First-principles data

Task: estimate the rev-vdW-DF2 result for the surface reaction BF(ads) → B(ads) + F(ads) on Ir(100) (remark: this method missed its lab check).
Answer: activation energy from the adsorbed reactant 1.95 eV

Q: What does DFT-HSE06 give for a Si_Hf-Si_Hf pair in hafnium orthosilicate [I4_1/amd] (charge +3, spin 3/2, about C1 symmetry, nucleus: O with 1 Si at 1.71 Å and 1 Hf at 2.33 Å, 3.05 Å from the atom with the most spin)?
A: The isotropic ¹⁷O hyperfine constant A_iso is -17.4 MHz, the anisotropic ¹⁷O hyperfine coupling constant b (A∥ = a + 2b) is -42.9 MHz, the C_Q(¹⁷O) is -14.2 MHz, the asymmetry parameter η is 0.39, the ∫(ρ↑ − ρ↓) dV over the atom's Voronoi cell is 0.886 electrons and the spin-up minus spin-down s occupation in the atom's PAW sphere is 0.013 electrons.